- nickel iodide (NiI3) [#148], sheet, 1L: r2SCAN+D3(BJ) magnetic moment 0.25 μB/atom
- fcc cobalt, (110) facet, film thickness 11.0 Å: DFT-PBEsol magnetic moment 1.66 μB/atom